Computed values

When Sr3U4N9 (R3, rhombohedral) is calculated with DFT (r2SCAN), the effective density of states in the valence band at 300 K is 8.7e+20 cm⁻³, the valence-band separation E_v1 − E_v2 within the VBM spin channel is 0.08 eV and the energy offset to the valence-band maximum of the other spin channel is 0.13 eV.